With mTASK, we obtain for Hf2MnPd in Fm-3m a calculated band gap of 0.00 eV. Calculations on orthorhombic Ta2Cu in No. 69 with LDA yield a calculated band gap of 0.00 eV. Calculations on tetragonal PtSeO4 in No. 82 (using the PtSO4 cell parameters) with HSE06 yield a calculated band gap of 2.92 eV. With LDA, we obtain for monoclinic CdC2N2Se2 in No. 15 a calculated band gap of 1.72 eV. With HISS, we obtain for tetragonal Sc5Co4Ni in No. 123 (+2.4% strain along [100], no Poisson relaxation) a calculated band gap of 0.00 eV. Calculations on trigonal AgCuBr6 in No. 149 with HSE06 yield a calculated band gap of 0.00 eV. With HSE06, we obtain for orthorhombic ordered SiSe1.5S0.5 in No. 42 a calculated band gap of 0.00 eV. With r2SCAN, we obtain for Ta2Mo2C3 in R3m a calculated band gap of 0.00 eV. With SCAN, we obtain for orthorhombic YCu3Ga2 in No. 65 a calculated band gap of 0.00 eV. With HSE06, we obtain for orthorhombic TaNi5 in No. 65 a calculated band gap of 0.00 eV. With HISS, we obtain for tetragonal ScTiRh in No. 129 (using the ScTiCu cell parameters) a calculated band gap of 0.00 eV. Calculations on MoPt2Au2 in P-3m1 (+1% uniaxial strain along [1-100]) with SCAN yield a calculated band gap of 0.00 eV.